Calculated properties

At the PBEsol level, Tl2CaI4 (C2/m) (-3.6% strain along the [010] axis, no transverse cell relaxation) shows a mean distance to the nearest neighbour of 3.138 Å and a shortest distance from I to its first shell of neighbours of 3.063 Å.

At the r²SCAN level, Pb3SiGe4 (Amm2) (fixed Sn3SiGe4 cell) shows a mean distance to the nearest neighbour of 2.518 Å and a mean distance from the Pb site to its 4 nearest neighbours of 2.696 Å.